DFT results

[PW6B95-D3(BJ)//ωB97X-D3(BJ)] ligand-transfer intermediate in the gas-phase reaction BBr₃ + AlCl₃ → BBr₂Cl + AlBrCl₂, on the singlet surface, new bonds made with the old ones still present (remark: not checked against measurements): relative enthalpy ΔH at 298 K (isolated reactants taken as zero) = -34.6 kJ mol⁻¹
[r²SCAN-D4//ωB97X-D3(BJ)] an intermediate of the gas-phase ligand exchange TaF5 + AlI3 → TaF4I + AlFI2, singlet, with both the old and the new bonds (remark: not checked against measurements): relative enthalpy ΔH at 298 K (isolated reactants taken as zero) = -103.2 kJ mol⁻¹
[ωB97M-V//ωB97X-D3(BJ)] product complex (PC) for the ligand exchange Rh(CH₂CHCH₂)₃(g) + SiCl₄(g) → Rh(CH₂CHCH₂)₂Cl(g) + SiCl₃CH₂CHCH₂(g), spin multiplicity 1 (remark: not checked against measurements): relative enthalpy ΔH at 298 K (isolated reactants taken as zero) = -35.8 kJ mol⁻¹
[PBE0-D3(BJ)//ωB97X-D3(BJ)] ligand-transfer intermediate in the gas-phase reaction InF₃ + AlCl₃ → InClF₂ + AlCl₂F, on the singlet surface, new bonds made with the old ones still present (remark: not checked against measurements): relative enthalpy ΔH at 298 K (isolated reactants taken as zero) = -205.9 kJ mol⁻¹